First-principles data

Q: What does r2SCAN meta-GGA give for V<sub>5</sub>MnRu<sub>6</sub> (Cmmm)?
A: The plasma frequency ω<sub>p</sub> is 3.83 eV, the RMS Fermi velocity is 3.08 ×10⁵ m/s, the bulk resistivity × electron mean free path is 12.1 ×10⁻¹⁶ Ω m², the ω<sub>p</sub>,min is 3.65 eV, the maximum plasma energy ħω_p is 4.01 eV and the ρλ along the most favorable axis is 10.5 ×10⁻¹⁶ Ω m².

Q: What does r2SCAN meta-GGA give for VW2Cr (Fm-3m)?
A: The plasma frequency ω<sub>p</sub> is 6.54 eV, the RMS Fermi velocity is 6.77 ×10⁵ m/s and the bulk resistivity × electron mean free path is 8.46 ×10⁻¹⁶ Ω m².

Task: estimate the r2SCAN meta-GGA result for ZrCu<sub>2</sub>Zn<sub>3</sub> (P6/mmm).
Answer: plasma frequency ω<sub>p</sub> 4.54 eV, RMS Fermi velocity 6.18 ×10⁵ m/s, bulk resistivity × electron mean free path 15.4 ×10⁻¹⁶ Ω m², ω<sub>p</sub>,min 3.98 eV, maximum plasma energy ħω_p 5.48 eV and ρλ along the most favorable axis 11.1 ×10⁻¹⁶ Ω m²

Q: What does r2SCAN meta-GGA give for LaMgPdGe<sub>2</sub> (I-4m2)?
A: The plasma frequency ω<sub>p</sub> is 3.85 eV, the RMS Fermi velocity is 6.54 ×10⁵ m/s, the bulk resistivity × electron mean free path is 22.6 ×10⁻¹⁶ Ω m², the ω<sub>p</sub>,min is 3.42 eV, the maximum plasma energy ħω_p is 4.05 eV and the ρλ along the most favorable axis is 21.8 ×10⁻¹⁶ Ω m².

Q: What does r2SCAN meta-GGA give for SrFe2In3 (Cmcm)?
A: The plasma frequency ω<sub>p</sub> is 1.82 eV, the RMS Fermi velocity is 2.40 ×10⁵ m/s, the bulk resistivity × electron mean free path is 40.4 ×10⁻¹⁶ Ω m², the ω<sub>p</sub>,min is 0.90 eV, the maximum plasma energy ħω_p is 2.71 eV and the ρλ along the most favorable axis is 19.1 ×10⁻¹⁶ Ω m².

Task: estimate the r2SCAN meta-GGA result for Ca<sub>3</sub>Pt<sub>8</sub>In (R3m).
Answer: plasma frequency ω<sub>p</sub> 3.67 eV, RMS Fermi velocity 4.58 ×10⁵ m/s, bulk resistivity × electron mean free path 18.4 ×10⁻¹⁶ Ω m², ω<sub>p</sub>,min 3.43 eV, maximum plasma energy ħω_p 3.79 eV and ρλ along the most favorable axis 17.1 ×10⁻¹⁶ Ω m²

Task: estimate the r2SCAN meta-GGA result for Ti<sub>3</sub>RuSe<sub>6</sub> (R-3).
Answer: plasma frequency ω<sub>p</sub> 2.02 eV, RMS Fermi velocity 2.44 ×10⁵ m/s, bulk resistivity × electron mean free path 31.1 ×10⁻¹⁶ Ω m², ω<sub>p</sub>,min 1.64 eV, maximum plasma energy ħω_p 2.18 eV and ρλ along the most favorable axis 26.6 ×10⁻¹⁶ Ω m²

Task: estimate the r2SCAN meta-GGA result for WFe<sub>2</sub>Ni<sub>2</sub> (C2/m).
Answer: plasma frequency ω<sub>p</sub> 3.12 eV, RMS Fermi velocity 2.89 ×10⁵ m/s, bulk resistivity × electron mean free path 16.5 ×10⁻¹⁶ Ω m², ω<sub>p</sub>,min 2.65 eV, maximum plasma energy ħω_p 3.80 eV and ρλ along the most favorable axis 11.0 ×10⁻¹⁶ Ω m²

Task: estimate the r2SCAN meta-GGA result for Cr<sub>3</sub>PdN (P-4m2).
Answer: plasma frequency ω<sub>p</sub> 2.11 eV, RMS Fermi velocity 1.86 ×10⁵ m/s, bulk resistivity × electron mean free path 22.4 ×10⁻¹⁶ Ω m², ω<sub>p</sub>,min 1.49 eV, maximum plasma energy ħω_p 2.37 eV and ρλ along the most favorable axis 18.9 ×10⁻¹⁶ Ω m²

Q: What does r2SCAN meta-GGA give for Mg<sub>2</sub>Rh<sub>9</sub>Zn (P4/mmm)?
A: The plasma frequency ω<sub>p</sub> is 5.04 eV, the RMS Fermi velocity is 3.46 ×10⁵ m/s, the bulk resistivity × electron mean free path is 7.75 ×10⁻¹⁶ Ω m², the ω<sub>p</sub>,min is 4.77 eV, the maximum plasma energy ħω_p is 5.17 eV and the ρλ along the most favorable axis is 7.50 ×10⁻¹⁶ Ω m².

Q: What does r2SCAN meta-GGA give for La<sub>2</sub>NiPd<sub>3</sub>Ge<sub>4</sub> (P-4m2)?
A: The plasma frequency ω<sub>p</sub> is 4.47 eV, the RMS Fermi velocity is 4.91 ×10⁵ m/s, the bulk resistivity × electron mean free path is 12.8 ×10⁻¹⁶ Ω m², the ω<sub>p</sub>,min is 2.97 eV, the maximum plasma energy ħω_p is 5.06 eV and the ρλ along the most favorable axis is 10.0 ×10⁻¹⁶ Ω m².

Q: What does r2SCAN meta-GGA give for Dy<sub>2</sub>Ti<sub>3</sub>Si<sub>4</sub> (P4<sub>1</sub>2<sub>1</sub>2)?
A: The plasma frequency ω<sub>p</sub> is 1.70 eV, the RMS Fermi velocity is 1.82 ×10⁵ m/s, the bulk resistivity × electron mean free path is 33.2 ×10⁻¹⁶ Ω m², the ω<sub>p</sub>,min is 1.27 eV, the maximum plasma energy ħω_p is 1.88 eV and the ρλ along the most favorable axis is 27.7 ×10⁻¹⁶ Ω m².